Simulation summary

With vdW-DF2, we obtain for tetragonal CaIrCoSi$_{2}$ (space group I$\bar{4}$m2) a cell volume per atom of 17.2 Å³/atom.
Calculations on InGa5As6 (space group P3m1) with GFN1-xTB (tight binding) yield a cell volume per atom of 24.2 Å³/atom.
Calculations on HfPt4 (space group I4/m) with HSEsol yield a cell volume per atom of 15.7 Å³/atom.
Calculations on trigonal Ag$_{2}$ZnGa$_{2}$ (space group P$\bar{3}$m1) with GGA-PBEsol yield a calculated bandgap energy of 0.00 eV.